GGA-PBEsol predicts that BaGeMg4Si2 [No. 123] has an average volume per atom of 22.5 Å3/atom. SevenNet-l3i5 (machine-learned potential) predicts that CuF6Ti [No. 163] has a C11 of 60.89 GPa, a C12 of 17.59 GPa, a C13 of 25.32 GPa, a C33 of 98.07 GPa and a C44 of -30.66 GPa.